an isolated ruthenium adatom at an A step on Ru(0001) was studied in GGA-PBEsol, where its step attachment energy at the ascending step edge, relative to the terrace (negative if bound to the step) equals -1.194 eV.
Within LDA on PBEsol geometries, randomly placed B atoms on Si sites in NiSi₂ (Fm-3m, #225) (c = 2.9/100 per lattice site, or 4% relative to Si sites only) is found to have a N(E_F) of 0.25 states/(eV atom).
Within binary-encounter-Bethe (BEB) theory on Hartree-Fock orbitals with an ωB97M-V threshold, gaseous FCN (name: cyanogen fluoride) (remark: not checked against measurements) is found to have an electron energy at the ionization cross section maximum of 100 eV.
Within r2SCAN+rVV10, the initially bare bixbyite Y₂O₃(111) surface at an adsorbed HF coverage of 9.3 nm⁻² (1.94 nm² slab cell) (remark: a rebuilt layer, which a real surface needn't reach) is found to have a vacuum level shift relative to the unmodified surface, referenced to the electrostatic potential deep in the slab of -0.30 eV.
the reactant complex of the gas-phase ligand exchange AlF3 + SiCl4 → AlClF2 + SiCl3F (singlet) was studied in ωB97X-D3(BJ), where its S − ΣS(free reactants) at 298 K, 1 bar equals -131.4 J/(mol K) and its Hirshfeld group charge Q of the atoms originating from the first reactant equals -0.31 e.
Zn migration by the vacancy mechanism in TiAlN2 (I41/amd) (an ordered alloy, on N's site, paired with a vacancy of N) was studied in PBEsol on r2SCAN geometries (remark: not checked against measurements; activation energies built on it missed their lab check), where its barrier to long-range 3D migration equals 3.18 eV and its peak energy of the highest impurity–vacancy exchange step, measured from the most strongly bound impurity–vacancy pair equals 0.83 eV.
octafluorocyclobutane adsorbed on α-quartz SiO2(0001) with 9.7 geminal silanols per nm² (intact molecule, surface coverage 0.70 nm^-2) was studied in HSE06-D3//r2SCAN+rVV10 (remark: the same calculation in r2SCAN+rVV10 missed its lab check), where its binding energy to the surface (negative if bound) equals -0.24 eV.
The reaction Hf(acac)* + F* + Sn(acac)2(g) → Hf(acac)2* + SnF(acac)(g) at the added Hf atom (originally bonded to 6 F) on HfF₄(100) + 1 HfF₄ unit (1.52 nm² slab cell) was studied in HSE06-D3(BJ)//r2SCAN+rVV10 (remark: not checked against measurements), where its reaction energy of the ligand's uptake equals -0.80 eV.
Within r²SCAN, an interstitial H2O (molecular or as 2 OH) in a-In-Ga-Zn-O with In:Ga:Zn = 3:1:2 (charge 0, as two hydroxyls, with O bonded to Zn at 2.05 Å, In at 2.23 Å, In at 2.36 Å, and O bonded to In at 2.07 Å, In at 2.15 Å) (remark: a learned potential made the glass) is found to have a highest harmonic vibrational frequency of the defect atoms (host fixed) of 3653 cm-1 and a mean Bader atomic charge Q_B of the specified O atoms of -1.27 e.
Within rev-vdW-DF2, CH₂N* dissociation to HCN* + H* at the (111) surface of molybdenum is found to have a C-H bond length in the transition state (breaking bond) of 1.44 Å, a magnitude of the imaginary vibrational wavenumber at the saddle point, slab kept rigid of 965 cm-1, a q_Bader(ads) at the TS of -1.49 e and a zero-point energy contribution to the forward activation barrier of -0.17 eV.
Within r2SCAN-D4//ωB97X-D3(BJ), gaseous ZrCl(NMe2) (name: chloro(dimethylamido)zirconium) (remark: the singlet is spin-contaminated, so the true gap may differ much; a ground state's spin is unsure) is found to have a singlet energy relative to the triplet (without ZPE) of 0.10 eV.
Within HSE06 on r2SCAN+rVV10 geometries, w-Al₀.₆₇Sc₀.₃₃N:La with La at 4.17% of cation sites (zero pressure, single Al₃₀Sc₁₆La₂N₄₈ SQS realization, lowest switching path found with all atoms free to move independently, 48 f.u.) (remark: not checked against measurements) is found to have an energy barrier for polarization reversal of 59.6 meV per formula unit.